{"compound": "W on Si's site near the interface of SiO2 on Si3N4", "system": "1.2 Å into the amorphous SiO2 from interface 2, at a site bonded to 1 N + 3 O, Fermi level at the VBM of amorphous Si3N4, against bcc W and Si", "method": "r2SCAN meta-GGA", "remark": "one site in one model; includes a wider rearrangement of the stack; not checked against measurements", "formation energy (charge -1) [eV]": 7.12}
{"compound": "surface reaction HI* + O* → OH* + I* on the Si/Ti-terminated Ti5Si3(0001) surface", "method": "harmonic transition-state theory on rev-vdW-DF2", "remark": "this method missed its lab check on barriers; the program warned about an electronic state; the barrier may be far too high, as the path may not begin at the reactant's lowest pose", "log10 of the backward rate constant in s⁻¹ (300 °C, per site at unit coverages)": -0.3}
{"compound": "rutile MgF2", "space_group": "P42/mnm", "system": "interstitial W", "method": "HSE06 hybrid DFT", "distance from the W atom to its nearest neighbour, F (charge +5) [Å]": 1.88, "distance from the W atom to its nearest neighbour, F (charge +4) [Å]": 1.95, "distance from the W atom to its nearest neighbour, F (charge +3) [Å]": 2.01, "distance from the W atom to its nearest neighbour, F (charge +2) [Å]": 2.08, "distance from the W atom to its nearest neighbour, F (charge +1) [Å]": 2.15, "distance from the W atom to its nearest neighbour, F (charge 0) [Å]": 2.11}
{"compound": "hydroxylated monoclinic HfO2(001) (bridging OH density 7.6 nm⁻²)", "system": "band of the Mo-Cl stretch of Cl bonded to Mo (one mode per cell) at the reacting site after the step O-H* + MoO2Cl2 → O-MoO2Cl* + HCl, cell area 1.1 nm²", "method": "DFT (PBEsol)", "remark": "such values missed their lab check in r2SCAN+rVV10; the product may have lower forms; less sure, as it couples to atoms that were held", "harmonic wavenumber [cm-1]": 318}
{"compound": "β-gallium(III) oxide", "space_group": "C2/m", "system": "Mg_{Ga}-v_{Ga} associate, at Ga sites with 4 O neighbors (average 1.84 Å) and 6 O neighbors (average 2.00 Å), spin moment 2 μB in the -2 charge state and 1 μB in the -3 charge state, with the -2 charge state in a metastable structure", "method": "HISS", "remark": "the pair isn't bound at some charges; an unsure charge correction; its two charges lie on unlike sites; such values missed their lab check", "relaxation energy (charge -2, from the geometry of charge -3) [eV]": 1.39, "Huang Rhys factor (charge -2, from the geometry of charge -3)": 36, "effective phonon energy (charge -2, along the -2/-3 configuration coordinate) [meV]": 34, "relaxation energy (charge -3, from the geometry of charge -2) [eV]": 1.65, "Huang Rhys factor (charge -3, from the geometry of charge -2)": 42, "effective phonon energy (charge -3, along the -2/-3 configuration coordinate) [meV]": 35}
{"compound": "a-InZnO (In:Zn = 1:3)", "system": "Zn atom (bonded to 4 O; 3.68 Å from the defect) at an O vacancy (charge +2; the missing O was bonded to 1 In and 2 Zn; nearest metals Zn at 2.2 Å, In at 2.2 Å, Zn at 2.2 Å, Zn at 2.5 Å and Zn at 2.8 Å)", "method": "LAK on r2SCAN geometries", "remark": "such values missed their lab check; a learned potential made the glass", "quadrupole coupling C_Q of ⁶⁷Zn [MHz]": 20.4}
{"compound": "low quartz (silicon dioxide)", "system": "N_{O}-F_{i} associate, total magnetic moment 1 μB for q = -1 and 0 μB for q = -2", "method": "r2SCAN meta-GGA", "remark": "it has rearranged away from the named sites; the pair isn't bound at some charges; one vibration describes it poorly; such values missed their lab check", "Huang Rhys factor (charge -1, from the geometry of charge -2)": 51, "effective phonon energy (charge -1, along the -1/-2 configuration coordinate) [meV]": 26, "Huang Rhys factor (charge -2, from the geometry of charge -1)": 70, "effective phonon energy (charge -2, along the -1/-2 configuration coordinate) [meV]": 30, "emission width at 0 K (hole capture at charge -2) [eV]": 0.48}
{"compound": "first transition state encountered when aqueous F⁻ breaks the Si-O bond of Si(OH)2F-OSiH3 (a cluster representing SiO2)", "system": "no further explicit waters, etchant at 1 mol/L, associative path; at this point: Si-F forms", "method": "B3LYP-D4/C-PCM", "Si-O distance (bond to the leaving group) [Å]": 1.623, "magnitude of the imaginary frequency [cm-1]": 78, "Si-F distance (forming bond) [Å]": 2.607, "angle between the forming bond and the bond to the leaving group [degrees]": 86}
{"compound": "bare α-Al2O3(1-102)", "system": "etch step *OH + *OH → *O + H2O(g) (H2O forming from OH and a neighbouring OH; once the site has reacted with 2 HF), 1.22 nm² cell", "method": "RPBE//r2SCAN+rVV10", "remark": "not checked against measurements; a better way to the gas may need less; the product is barely a minimum", "desorption energy of the gaseous product [eV]": 1.48}
{"compound": "amorphous In-Ga oxide (In:Ga = 3:1)", "system": "O atom (neighbours In at 2.10 Å (which has 5 O), In at 2.13 Å (4 O), In at 2.19 Å (6 O), In at 2.27 Å (7 O); 2.68 Å from the defect) at an O vacancy holding one H (charge +1; as H on metal; the missing O was bonded to 4 In; nearest metals In at 1.9 Å, In at 2.3 Å, In at 2.6 Å, In at 2.8 Å and In at 3.3 Å)", "method": "r2SCAN ΔSCF", "remark": "not checked against measurements; a learned potential made the glass; without the cell's charged background, about 0.2 eV higher per unit of positive charge", "core-level O 1s binding-energy shift (relative to its element's mean in the defect-free film) [eV]": 0.51}
{"compound": "aqueous cleavage of the Si-H bond of Si(CH3)3-H (a cluster model of hydrogen-rich SiC or SiCO) by F⁻", "system": "associative pathway, 3 additional explicit waters, etchant concentration 1 mol/L", "method": "r2SCAN-D4/SMD//B3LYP-D4", "remark": "this method missed its lab check", "Gibbs energy of the product complex relative to the separated reactants (25 °C) [kJ/mol]": -2.2}
{"compound": "4H-SiC", "space_group": "P63mc", "system": "B on C's site next to Mg on Si's site, on the hexagonal site of Si and the quasi-cubic site of C, net spin 2 μB at charge +1 and 1 μB at charge 0, in a metastable form at charge +1", "method": "HISS", "remark": "one charge is never the lowest (negative U)", "mass-weighted displacement ΔQ between the charge states (+1/0) [amu^½ Å]": 0.88, "largest displacement of an atom between the charge states (+1/0) [Å]": 0.07}